tetragonal VBi₂SbO₈ (#82), at 5 GPa | AM05 | volume 13 Å³/atom
hexagonal BaCsCO₃F (#187) | SCAN+rVV10 | computed band gap 4.6 eV
rhombohedral Al₂Ga₅InSb₈ (#160) | r2SCAN meta-GGA (remark: without LO-TO splitting) | top optical phonon 326 cm-1
trigonal TiSi₂C₃ (#156) | r2SCAN meta-GGA | computed band gap 1.5 eV
LiNbO2 (P63/mmc), +0.8% biaxial strain in the (11-20) plane | r2SCAN meta-GGA | lattice constant a 2.918 Å | lattice constant c 10.50 Å | density 5.686 g/cm³ | mean distance to the nearest neighbour 2.122 Å | shortest distance from Nb to its first shell of neighbours 2.137 Å | longest distance from Nb to its first shell of neighbours 2.147 Å; vs lab value: unstrained LiNbO2 (hexagonal, P63/mmc): a = 2.906, c = 10.447 Å (X-ray powder diffraction)
Be2Zn3S5 (R3m) | DFT (PBEsol) | hole mass (harmonic mean over directions) 0.526 m_e | shear modulus (Hill average) 41.48 GPa | Young's modulus (Hill average) 106.9 GPa | elastic constant C11 137.7 GPa | elastic constant C12 58.21 GPa
trigonal ZnHg₂SSe₂ (#156) | PET-MAD-S 1.6 (machine-learned potential) (remark: without LO-TO splitting) | top optical phonon 311 cm-1
tetragonal Be₂RaAs₂ (#139) | HSE06 hybrid DFT | highest zone-centre vibration of the computed cell 520.0 cm⁻¹
monoclinic Bi₂Ag₂Ba₂SeS₅ (#6) | DFT (PBEsol) (remark: doubtful) | hole mass (harmonic mean over directions) 1.575 m_e
cubic AgPdTi₂ (#225) | HSE06 hybrid DFT (remark: without LO-TO splitting) | top optical phonon 215 cm-1
orthorhombic AgSrAsO₄ (#63) | DFT (PBEsol) | volume 15 Å³/atom
orthorhombic BeHgMgS₃ (#44), -4.5% biaxial strain in the (001) plane | HSE06 hybrid DFT (remark: without LO-TO splitting) | top optical phonon 581 cm-1